Computed values

## Pt in Fm-3m, #225, O bound to a monovacancy, O next to 3 Pt
r²SCAN results
remark: run without spin, though r2SCAN would give the crystal moments
shortest O-Pt distance: 1.99 Å
distance of O from the nearest ideal Pt site (a vacated one): 1.34 Å